First-principles data

Task: estimate the r²SCAN result for Mo3VTa4 (Pmmm, No. 47).
Answer: plasma frequency 4.92 eV, Fermi-surface rms average of v_F 4.34 ×10⁵ m/s, product of resistivity and mean free path 9.99 ×10⁻¹⁶ Ω m², smallest principal plasma frequency 3.91 eV, ω_p,max 5.99 eV and ρλ product along the best axis 7.26 ×10⁻¹⁶ Ω m²

Task: estimate the r²SCAN result for ReCeH9 (P63/mmc, No. 194).
Answer: calculated SOC-corrected band gap 0.00 eV

Q: What does r²SCAN+U give for betaII-MnLi2SiO4?
A: The highest spin moment in any atom-centred sphere is 4.08 μ_B and the ΔE (lowest non-altermagnetic order minus lowest altermagnetic order) is -3.4 meV per magnetic atom.

Q: What does r²SCAN give for GaNi4Y (Cmmm, No. 65)?
A: The unscreened intraband plasma energy is 4.02 eV, the unscreened plasma energy (minimum over polarisation directions) is 3.69 eV, the ħω of the lowest plasmon is 14.44 eV, the negative of the ratio of the real to the imaginary part of the permittivity at 633 nm is 0.36, the solar energy absorption of an opaque layer is 34 % and the VLT (10 nm film) is 25 %.

Q: What does r²SCAN give for ordered Mg2RhSn0.5Ge0.5 (P-6m2, No. 187)?
A: The Ge 4s PDOS per atom integrated over occupied states is 1.6, the DOS-weighted average of E − E_F over occupied Ge 4s states is -8.80 eV, the Ge 4p PDOS per atom integrated over occupied states is 3.5 and the DOS-weighted average of E − E_F over occupied Ge 4p states is -3.03 eV.

Q: What does r²SCAN give for Ba8SrPt4 (C2/m)?
A: The C46 is 1.3 GPa.

Task: estimate the r²SCAN result for Cr8Fe3CuS16 (P-4m2, No. 115).
Answer: S 3p PDOS per atom integrated over occupied states 4.7 and DOS-weighted average of E − E_F over occupied S 3p states -3.74 eV

Task: estimate the r²SCAN result for Pt2HfScLa2 (Ibam, No. 72).
Answer: spectral reflectance R(λ) at 450 nm 47 %, spectral reflectance R(λ) at 550 nm 54 %, spectral reflectance R(λ) at 633 nm 55 % and spectral reflectance R(λ) at 650 nm 56 %

Q: What does r²SCAN give for InPd2Hf2Sb (I-42d, No. 122)?
A: The electron DOS mass m_de is 1.1 m₀, the 300 K effective density of conduction-band states N_C is 2.8e+19 cm⁻³, the energy separation between the two lowest conduction bands is 0.00 eV, the effective mass (holes) is 0.70 m₀, the hole DOS effective mass is 2.1 m₀ and the effective valence band density of states (300 K) is 7.9e+19 cm⁻³.

Q: What does r²SCAN+rVV10 give for Hf2Sb3Te (Cm, No. 8)?
A: The volume is 24.6 Å³/atom.

Q: What does r²SCAN give for RuRh3Ba8O16 (I4/mmm, No. 139)?
A: The Ba 5p PDOS per atom integrated over occupied states is 5.9, the DOS-weighted average of E − E_F over occupied Ba 5p states is -11.56 eV, the Rh 4d PDOS per atom integrated over occupied states is 7.1, the DOS-weighted average of E − E_F over occupied Rh 4d states is -3.26 eV, the Ru 4d PDOS per atom integrated over occupied states is 5.7 and the DOS-weighted average of E − E_F over occupied Ru 4d states is -4.55 eV.

Task: estimate the r²SCAN result for anti-CdI2-type Ag2F.
Answer: DOS at the Fermi level 0.11 per eV per atom

Task: estimate the r²SCAN result for IrSrF6 (P-1, No. 2).
Answer: m(Ir) 0.51 μ_B

Task: estimate the r²SCAN result for Zn2Pt3Hf3 (P63/mcm, No. 193).
Answer: volume 17.5 Å³/atom

Task: estimate the r²SCAN+rVV10 result for AlSHSe (Cm, No. 8).
Answer: hole DOS effective mass 2.5 m₀, effective valence band density of states (300 K) 9.9e+19 cm⁻³ and energy separation ΔE to the next valence band 1.08 eV

Q: What does r²SCAN+rVV10 give for AuSrBaI (R3m, No. 160)?
A: The electron DOS mass m_de is 1.4 m₀, the 300 K effective density of conduction-band states N_C is 4.3e+19 cm⁻³, the energy separation between the two lowest conduction bands is 0.74 eV, the effective mass (holes) is 0.22 m₀, the hole DOS effective mass is 1.3 m₀ and the effective valence band density of states (300 K) is 3.8e+19 cm⁻³.